Computed values

Within DFT-HSE06, H interstitial in amorphous In-Sn-Zn-O (In:Sn:Zn = 4:1:1) (averaged across sites) (remark: a learned potential made the glass; not checked against measurements; in r2SCAN it would probably ionise first at some sites; a larger cell would probably lower r2SCAN's barrier at some sites) is found to have a ΔE‡ of the lowest-barrier H hop among metals, defect charge -1 of 0.75 eV.